Computed values

HSE06 on r2SCAN+rVV10 geometries run on a parallel bilayer of H-MoTe2 in AbA BcB stacking, at +4% biaxial strain, sites lettered from the bottom, anions in capitals (remark: not checked against measurements) finished: splitting of the top two valence bands at K = 78 meV, mean electrostatic potential at the upper layer's atoms minus the lower's = -68.7 mV
HSE06 ΔSCF on r2SCAN geometries run on InGaZnO₄ in a low-density amorphous state at 4.75 g/cm³, Ga atom (neighbours O at 1.82, 1.85, 1.88 and 1.96 Å; nearest metal In at 2.94 Å; 2.52 Å from the defect) at interstitial H (charge +1; as a hydroxyl; nearest metals Zn at 2.4 Å, Ga at 2.5 Å, Ga at 2.6 Å, In at 2.8 Å and In at 3.0 Å) (remark: not checked against measurements; a learned potential made the glass; includes a lasting rearrangement of the glass; without the cell's charged background, about 0.2 eV higher per unit of positive charge) finished: core-level Ga 2p binding-energy shift (relative to its element's mean in the defect-free film) = 1.01 eV
PBEsol on HSE06 geometries run on monoclinic HfO2 [P21/c], Mg on Hf's site next to a vacancy of O, charge -1, spin 1/2, on the O site with 3 Hf at a mean 2.08 Å, about C1 symmetry, nucleus: Mg with 6 O at 2.03 to 2.33 Å, part of the defect, 4.15 Å from the atom with the most spin (remark: the isotropic part lacks core polarization) finished: isotropic ²⁵Mg hyperfine coupling a = -5.25 MHz, axial ²⁵Mg hyperfine coupling b (A∥ = a + 2b) = -0.48 MHz
ωB97M-V//ωB97X-D3(BJ) run on the gas-phase dissociative ionization e⁻ + BMe2(iPr) → BMe(iPr)⁺ + CH3 + 2 e⁻ (remark: not checked against measurements) finished: thermochemical threshold energy at 0 K = 10.20 eV
rev-vdW-DF2//r2SCAN+rVV10 run on otherwise H-covered 4H-SiC(000-1) with bilayer steps, reaction Cl* + H* → HCl(g) (recombinative desorption) at an atom of a step's edge and a top atom bonded to it (Si-Cl and C-H), 2.62 nm² cell (remark: r2SCAN+rVV10 missed its lab check on barriers; the saddle may be that of another motion) finished: activation barrier = 3.51 eV, reverse barrier (from the adsorbed products) = 0.09 eV, overall barrier (largest rise from any state to a later one, desorption included) = 3.74 eV
r2SCAN+rVV10 on rev-vdW-DF2 geometries run on clean (101) facet of anatase-phase TiO₂, ordered monolayer of the thiol C4H10S (R-SH → RS* + H*, R = butyl, H* on a surface anion), packing density 2.58 molecules/nm², 1 per supercell (remark: not checked against measurements; protons moved, so the layer isn't quite the equation's product) finished: reaction energy per molecule (from the uncoated surface and the gas, negative if favourable) = -1.19 eV
HSE06 on r2SCAN geometries run on Si3Ge (P-4m2) with Al on 2.08% of the Si sites (7.5×10²⁰ cm⁻³), ordered alloy, periodic array of neutral dopants, site beside 2 Si and 2 Ge, at the undoped r2SCAN lattice, site symmetry mm2, no spin-orbit coupling (remark: not checked against measurements; another form is close in energy, and other methods may prefer it) finished: Fermi level below the valence band edge = 0.275 eV, Fermi level below the conduction band edge = 1.091 eV
DFT-r2SCAN run on YCuSi [P63/mmc], r2SCAN structure finished: ballistic conductance per area (across the (0001) plane) = 0.239 ×10¹⁵ S/m², ballistic conductance per area (across the (10-10) plane) = 0.294 ×10¹⁵ S/m², ballistic conductance per area (across the (11-20) plane) = 0.297 ×10¹⁵ S/m², ballistic conductance per area (across the (10-11) plane) = 0.286 ×10¹⁵ S/m²
r2SCAN+rVV10 run on tetragonal (P42/nmc) ZrO₂ with uncompensated O vacancies on 1.56% of the O sites, epitaxially constrained to the polar phase's 0% biaxially strained (111) plane, in its own most stable orientation, Zr₃₂O₆₃ cell (remark: not checked against measurements) finished: shortest edge of the pseudocubic cell = 5.079 Å, middle edge of the pseudocubic cell = 5.080 Å, longest edge of the pseudocubic cell = 5.208 Å
DFT-PBEsol run on zinc-blende GaP [F-43m], interstitial H, in the lowest form on its migration path (remark: not checked against measurements) finished: relaxation volume (charge +1, Fermi level at the valence band top) = 11.8 Å³, relaxation volume (charge +1, Fermi level at the conduction band bottom) = 8.4 Å³
r2SCAN ΔSCF on r2SCAN+rVV10 geometries run on bare Cu(111), surface Cu atom (bonded to 9 Cu, and to Hf of the adsorbate; 0.1 Å below the adsorbate-free surface's top heavy atom) beside the adsorbed product of the step HfCl4 → HfCl3* + Cl*, coverage 1.14 per nm² (remark: its lab check passed, but had no case like this; the product may have lower forms) finished: core-level Cu 2p3/2 binding energy (from the Fermi level, calibrated to one measured line) = 933.26 eV, core-level Cu 2p3/2 binding-energy shift (relative to the substrate's own line) = 0.46 eV, initial-state part of the Cu 2p3/2 shift (relative to the substrate's own line) = 0.77 eV, final-state (screening) part of the Cu 2p3/2 shift (relative to the substrate's own line) = -0.31 eV
r2SCAN with semicore states run on amorphous 5:1:3 indium-gallium-zinc oxide, Zn atom (bonded to 4 O at 1.97 to 2.06 Å), sample 3, generated by quenching, no defect introduced (remark: such values missed their lab check; a learned potential made the glass) finished: quadrupole coupling C_Q of ⁶⁷Zn = 10.6 MHz
ωB97M-V//ωB97X-D3(BJ) run on gaseous Mo(CO)(N2), name: carbonyl(dinitrogen)molybdenum (remark: a ground state's spin is unsure) finished: change in the cation's energy on relaxing from the neutral's geometry = -0.36 eV
RPBE//rev-vdW-DF2 run on reaction Al(dmap)Cl* → AlCl* + dmap* on Al-terminated θ-CuAl2(001), dmap: 1-dimethylamino-2-propoxide (remark: this method puts whole depositions too far uphill) finished: reaction energy (each species adsorbed separately) = 0.66 eV
RPBE//rev-vdW-DF2 run on CCN on Al-terminated RuAl(100) (remark: the same calculation in rev-vdW-DF2 missed its lab check) finished: formation energy (against CH4(g), NH3(g) and H2(g)) = 4.41 eV
B3LYP-D4/C-PCM run on the sixth transition state in the aqueous cleavage of the Si-N bond of Si(NH2)2F-NHSiH3 (a cluster model of silicon nitride) by HF2⁻, 4 further explicit waters, etchant at 1 mol/L, associative path; at this point: Si-N breaks finished: Si-N distance (bond to the leaving group) = 2.642 Å, magnitude of the imaginary frequency = 80 cm-1
r2SCAN with HSE06 band edges run on ScAl₇N₈ [No. 8], Cl substituting for N (Cl_N), alloy with ordered site occupancy, 2a crystallographic site with 4 adjacent aluminum atoms, 1.94 Å away on average finished: highest stable charge = 2 e, lowest stable charge = -1 e
rev-vdW-DF2 run on reaction SiHI* → SiI* + H* on Si-terminated ZrSi2(021) (axes c < a < b) finished: Si-H distance in the transition state (breaking bond) = 2.02 Å, magnitude of the transition state's imaginary frequency (rigid slab) = 757 cm-1, net Bader charge on the adsorbate in the transition state = -0.57 e, zero-point correction to the forward barrier = -0.08 eV
DFT-r2SCAN run on As substituting for Si at the coincidence interface of C54 TiSi2(001) with Si-terminated 3C-SiC(111), substituting on the most compressed Si site, one solute atom per 0.59 nm², matched at 3:7 surface cells, rotated by 10.7°, SiC strained by 1.6% and 1%, with a the shortest axis and c the longest (remark: not checked against measurements; an idealized interface, with no sites tried inside the SiC) finished: segregation energy from a substitutional site in bulk TiSi2 (negative if bound) = 0.25 eV
ωB97M-V/C-PCM//B3LYP-D4 run on Si-O bond breaking by aqueous F⁻/NH₄⁺ etchant in the Si(CH₃)₃-OSiH₃ cluster model of low-k carbon-doped oxide, 3 additional explicit water molecules, 1 M preassociated etchant, associative pathway (remark: this method missed its lab check; the change with temperature is unreliable) finished: log10 of the Eyring rate per bond in s⁻¹ (80 °C, 1 mol/L of preassociated etchant) = -1.0
ωB97M-V//ωB97X-D3(BJ) run on the gas-phase dissociation NbO(OH)3 → Nb(OH)3 + O (remark: not checked against measurements; a ground state's spin is unsure) finished: bond dissociation energy at 0 K = 7.65 eV
rev-vdW-DF2 run on Al(CH₂CHCH₂)(C₂H₅)* fragmentation step giving Al(C₂H₅)* + CH₂CHCH₂* on a CoAl(110) slab with an Al/Co mixed termination finished: Al-C distance in the transition state (breaking bond) = 3.28 Å, magnitude of the transition state's imaginary frequency (rigid slab) = 79 cm-1, net Bader charge on the adsorbate in the transition state = 0.05 e, zero-point correction to the forward barrier = -0.05 eV
harmonic transition-state theory on r2SCAN+rVV10//rev-vdW-DF2 run on the reaction AlH3F* → AlH2F* + H* on W(110) (remark: the same calculation in rev-vdW-DF2 missed its lab check on barriers) finished: log10 of the forward rate constant in s⁻¹ (200 °C) = 12.9, log10 of the forward rate constant in s⁻¹ (300 °C) = 12.9, log10 of the forward rate constant in s⁻¹ (400 °C) = 12.9, log10 of the backward rate constant in s⁻¹ (300 °C, per site at unit coverages) = 10.1
DFT-r2SCAN run on amorphous GaZnO_x (Ga/Zn = 5/1), O atom (bonded to 2 Ga and 1 Zn; to 3 Ga and 1 Zn without the defect; 2.58 Å from the defect) at an O vacancy holding one H (charge +1; as H on metal; the missing O was bonded to 2 Ga and 2 Zn; nearest metals Ga at 1.9 Å, Zn at 2.0 Å, Zn at 2.3 Å, Ga at 2.4 Å and Ga at 3.2 Å) (remark: such values missed their lab check; a learned potential made the glass) finished: quadrupole coupling C_Q of ¹⁷O = 4.98 MHz, field-gradient asymmetry η = 0.42
DFT-r2SCAN run on wurtzite GaN [P63mc], interstitial O, net spin 1 μB at charge -1 and 0 μB at charge -2, in a metastable form at charge -1 (remark: one charge is never the lowest (negative U); such energies were too low in their lab check) finished: vertical emission energy if radiative (electron capture at charge -1) = 0.18 eV, vertical photoionization energy (electron release from charge -2) = 1.64 eV, vertical emission energy if radiative (hole capture at charge -2) = 0.72 eV, vertical photoionization energy (hole release from charge -1) = 2.18 eV
rev-vdW-DF2 run on C2H2 adsorbed on Si-terminated CoSi2(111) (remark: this method missed its lab check on binding energies) finished: harmonic free energy of adsorption at 10 Pa (200 °C) = -1.18 eV, harmonic free energy of adsorption at 10 Pa (300 °C) = -0.92 eV, harmonic free energy of adsorption at 10 Pa (400 °C) = -0.65 eV
RPBE on rescaled r2SCAN geometries run on HfC [No. 225], H hopping between interstitial positions (remark: not checked against measurements) finished: migration barrier for diffusion in three dimensions (without zero-point energy) = 0.64 eV, migration barrier for diffusion in three dimensions (with zero-point energy from r2SCAN) = 0.48 eV
r2SCAN+rVV10 run on amorphous SiO₂ with a surface OH concentration of 4.1 × 10¹⁴ cm⁻², etch step (*O)2SiF2 + HF(g) → (*O)SiF3 + *OH (HF breaking the Si-O back bond; once the site has reacted with 1 HF), Si site with initial d(Si–F) = 1.57, 1.57 Å and d(Si–O) = 1.61, 1.61 Å, 1.45 nm² supercell (remark: one patch of a glass that a learned potential made; one site of one small amorphous model; the surface is metastable, as it has a lower form) finished: Si-F distance at the transition state (a bond that the reaction forms) = 1.90 Å, O-H distance at the transition state (a bond that the reaction forms) = 1.17 Å, F-H distance at the transition state (a bond that the reaction breaks) = 1.20 Å, Si-O distance at the transition state (a bond that the reaction breaks) = 1.77 Å, lower bound on the transition state's imaginary frequency = 692 cm-1
RPBE run on isolated Cl adatom on Al(111) (remark: not checked against measurements) finished: adsorption energy from the free atom (negative if bound) = -3.319 eV
HSE06-D3(BJ)//r2SCAN+rVV10 run on amorphous Si₃N₄ with 4.3 NH₂ and 4.3 NH per 100 Å² of surface, bis(ethylcyclopentadienyl)ruthenium adsorbed on a full inhibitor layer of butyltrihydroxysilane (bound by Si(nBu)(OH)3 + NH2* → SiC4H11O3* + NH3; 3.4 per nm²), less one molecule per cell,, in-plane cell area 1.16 nm² (remark: not checked against measurements; one patch of a glass that a learned potential made; the reference layer relaxed to a lower form; the slab has a lower form) finished: molecular adsorption energy (negative if bound) = -1.29 eV
r2SCAN-D4//ωB97X-D3(BJ) run on gaseous Fe(C6H6), name: (benzene)iron (remark: not checked against measurements; a structure keeps a stray imaginary mode) finished: adiabatic ionization energy = 6.04 eV
ωB97M-V//r2SCAN+rVV10 run on Si₀.₅Ge₀.₅(001)-(2×1), H-covered, reaction H* + H* → H2(g) (recombinative desorption) at neighbouring atoms of two dimers in one row (Si-H and Si-H), in-plane supercell area 2.46 nm² (remark: not checked against measurements; one random arrangement of the alloy) finished: reaction energy (to the separated products) = 2.75 eV, reaction energy (to the adsorbed products, before desorption) = 2.69 eV, desorption energy of the gaseous product = 0.06 eV